r2SCAN ΔSCF run on a-In–Ga–Zn–O with cation ratio In:Ga:Zn = 4:2:3, Ga atom (with a share of the trapped electrons; neighbours O at 1.90, 1.94 and 1.99 Å; nearest metal Zn at 2.68 Å; 1.66 Å from the defect) at an O vacancy holding one H (charge -1; as H on metal; the missing O was bonded to 1 In, 1 Ga and 2 Zn; nearest metals Zn at 1.6 Å, Ga at 1.7 Å, Zn at 2.0 Å, In at 2.6 Å and Zn at 3.2 Å) (remark: not checked against measurements; a learned potential made the glass; it may ionize in a larger cell; metals trap two of the electrons, and in HSE06 such forms are almost never as stable as charge +1; without the cell's charged background, about 0.2 eV higher per unit of positive charge) finished: Ga 2p core-level shift (CLS) from the mean Ga binding energy in the pristine film = -0.54 eV
r2SCAN ΔSCF run on CuAu-I ordered InGaAs₂ (space group P4̄m2), substitutional Re on the Ga site, In and Ga in alternate (001) planes (the real alloy is mostly random), charge 0, atom: Ga with 4 As at 2.48 to 2.51 Å, 4.1 Å from the defect (remark: such values missed their lab check, which had only other elements; one k-point can split like atoms by about 0.3 eV) finished: Ga 2p BE shift vs. pristine crystal = -0.14 eV, Ga 2p initial-state CLS vs. defect-free bulk = -0.06 eV, final-state contribution to the Ga 2p core-level shift relative to the perfect crystal = -0.08 eV
PBEsol ΔSCF on r2SCAN geometries run on zinc-blende GaSb (space group F-43m), Sb on Ga's site, charge 0, atom: Ga with 4 Sb at 2.65 Å, 4.4 Å from the defect (remark: such values missed their lab check, which had only other elements; one k-point can split like atoms by about 0.3 eV) finished: Ga 2p BE shift vs. pristine crystal = 0.08 eV
LAK ΔSCF on r2SCAN geometries run on amorphous gallium zinc oxide with an atomic Ga:Zn ratio of 5:1, Ga atom (neighbours O at 1.82, 1.90 and 1.93 Å; H at 1.54 Å; nearest metal Zn at 3.05 Å; 1.54 Å from the defect) at an O vacancy with one H 2.8 Å away (charge -1; as H on metal; the missing O was bonded to 3 Ga; the metals nearest to the vacant site are Ga at 1.5 Å, Ga at 1.6 Å, Ga at 2.3 Å, Ga at 2.9 Å and Ga at 3.1 Å) (remark: not checked against measurements; a learned potential made the glass; metals trap two of the electrons; without the cell's charged background, about 0.2 eV higher per unit of positive charge) finished: Ga 2p core-level shift (CLS) from the mean Ga binding energy in the pristine film = -0.74 eV
r2SCAN ΔSCF run on 4H-silicon carbide, H interstitial adjacent to substitutional Ga on the Si site, 4H polytype, charge 0, on the Si site with 4 C at 1.89 to 1.90 Å, atom: Ga with 1 H at 1.70 Å and 4 C at 1.92 to 2.45 Å, part of the defect (remark: such values missed their lab check, which had only other elements) finished: Ga 2p core-level binding energy shift relative to substitutional Ga on the Si site in charge state -1 = 1.31 eV, Ga 2p initial-state CLS vs. Ga_Si (q = -1) = 1.32 eV, final-state contribution to the Ga 2p core-level shift relative to Ga on the Si site in charge state -1 = -0.01 eV
LAK ΔSCF on r2SCAN geometries run on a-In–Ga–Zn–O with cation ratio In:Ga:Zn = 3:1:1, Ga atom (neighbours O at 1.82, 1.84, 1.84 and 1.88 Å; nearest metal Ga at 3.08 Å), pristine, quenched model 6 (remark: not checked against measurements; a learned potential made the glass) finished: Ga 2p core-level shift (CLS) from the mean Ga binding energy in the pristine film = -0.24 eV
r2SCAN ΔSCF run on bixbyite In2O3 (space group Ia-3), Ga on In's site next to a vacancy of In, charge -1, on the In site with 6 O at 2.13 to 2.23 Å, atom: Ga with 5 O at 1.88 to 2.12 Å, part of the defect (remark: such values missed their lab check, which had only other elements) finished: Ga 2p core-level binding energy shift relative to substitutional Ga on the In site in charge state 0 = -0.37 eV, Ga 2p initial-state CLS vs. Ga_In (q = 0) = -0.34 eV, final-state contribution to the Ga 2p core-level shift relative to Ga on the In site in charge state 0 = -0.03 eV
HSE06 ΔSCF on r2SCAN geometries run on a-InGaZnO₄ obtained at a quenching rate of 3 K ps⁻¹, Ga atom (with a share of the trapped electrons; neighbours O at 1.88, 1.89 and 1.92 Å; nearest metal Ga at 2.60 Å; 1.68 Å from the defect) at an O vacancy with one H 3.7 Å away (charge -1; as H on metal; the missing O was bonded to 1 In, 1 Ga and 2 Zn; the metals nearest to the vacant site are Ga at 1.2 Å, Ga at 1.7 Å, Ga at 2.8 Å, Zn at 3.0 Å and In at 3.3 Å) (remark: not checked against measurements; a learned potential made the glass; it may ionize in a larger cell; metals trap two of the electrons, and in HSE06 such forms are almost never as stable as charge +1; without the cell's charged background, about 0.2 eV higher per unit of positive charge) finished: Ga 2p core-level shift (CLS) from the mean Ga binding energy in the pristine film = -1.01 eV
HSE06 ΔSCF on r2SCAN geometries run on a-In–Ga–Zn–O with cation ratio In:Ga:Zn = 1:4:1, Ga atom (with a share of the trapped electrons; neighbours O at 1.89, 1.90 and 1.93 Å; nearest metal In at 2.76 Å; 2.39 Å from the defect) at interstitial H (charge -1; as a hydroxyl; nearest metals Ga at 2.4 Å, Zn at 2.4 Å, Ga at 2.5 Å, Ga at 2.5 Å and In at 2.8 Å) (remark: not checked against measurements; a learned potential made the glass; metals trap two of the electrons, and in HSE06 such forms are almost never as stable as charge +1; without the cell's charged background, about 0.2 eV higher per unit of positive charge) finished: Ga 2p core-level shift (CLS) from the mean Ga binding energy in the pristine film = -0.35 eV
PBEsol ΔSCF on HSE06 geometries run on a-Al₂O₃/a-InGaZnO₄ stack, Ga atom (bonded to 4 O at 1.89 to 2.01 Å and 1 S at 2.24 Å; bonded to the added S; 0.7 Å into the amorphous InGaZnO4 from the interface) at an O vacancy with added S (charge 0; 2.6 Å into the amorphous InGaZnO4 from the interface) in a stack (remark: atoms' shifts narrowly missed their lab check; one small model of the interface) finished: Ga 2p core-level shift with respect to the mean binding energy in the interior of a-InGaZnO₄ without the defect = -0.12 eV, Ga 2p initial-state shift with respect to the average binding energy in the interior of the amorphous InGaZnO₄ without the defect = 0.02 eV, final-state term in ΔEB(Ga 2p), taking the interior mean of the defect-free amorphous InGaZnO₄ as zero = -0.14 eV
HSE06 ΔSCF on r2SCAN geometries run on amorphous In-Ga-Zn oxide (In:Ga:Zn = 10:1:1), Ga atom (with a share of the trapped electrons; neighbours O at 1.91, 1.92 and 1.96 Å; nearest metal In at 2.80 Å; 1.59 Å from the defect) at an O vacancy with one H 3.3 Å away (charge -1; as H on metal; the missing O was bonded to 2 Ga and 1 Zn; the metals nearest to the vacant site are Ga at 1.6 Å, In at 2.0 Å, Ga at 2.2 Å, Zn at 3.3 Å and In at 3.7 Å) (remark: not checked against measurements; a learned potential made the glass; it may ionize in a larger cell; metals trap two of the electrons, and in HSE06 such forms are almost never as stable as charge +1; includes a lasting rearrangement of the glass; without the cell's charged background, about 0.2 eV higher per unit of positive charge) finished: Ga 2p core-level shift (CLS) from the mean Ga binding energy in the pristine film = -0.71 eV
LAK ΔSCF on r2SCAN geometries run on amorphous indium gallium oxide with an atomic In:Ga ratio of 1:1, Ga atom (neighbours O at 1.84, 1.85, 1.90 and 2.11 Å; H at 1.76 Å; nearest metal Ga at 2.88 Å; 1.76 Å from the defect) at interstitial H (charge -1; as H on metal; nearest metals Ga at 1.8 Å, In at 1.9 Å, In at 3.0 Å, In at 3.6 Å and In at 3.7 Å) (remark: not checked against measurements; a learned potential made the glass; usually not the lowest form at this charge; includes a lasting rearrangement of the glass; without the cell's charged background, about 0.2 eV higher per unit of positive charge) finished: Ga 2p core-level shift (CLS) from the mean Ga binding energy in the pristine film = 0.07 eV